compound, symmetry, experimental value, functional, ΔH_f [eV/atom]
Ag2Se, P212121, formation enthalpy -9 kcal/mol (298 K), r²SCAN+rVV10, -0.12
tetragonal Hg2BrCl, "I4mm, no. 107", -, r²SCAN+D4, -0.62